compound & case & functional & remark & Hf 4f7/2 BE shift from the substrate signal [eV] & initial-state component of the Hf 4f7/2 binding energy shift with respect to the substrate line [eV] & ΔBE_final(Hf 4f7/2) vs. substrate peak [eV] \\
\hline
a-HfO$_2$ (6.7 F/nm²) & surface Hf atom (bonded to 5 O and F, and to Cl of the adsorbate; 3.4 Å below the adsorbate-free surface's top heavy atom) beside intact adsorbed SiMe3Cl, at a coverage of 0.84/nm² & r2SCAN ΔSCF on r2SCAN+rVV10 geometries & its lab check passed, but had no case like this; one small patch, and a learned potential made the glass; the surface is metastable, as it has a lower form; less sure for a transition metal in a compound & 0.69 & 0.64 & 0.05 \\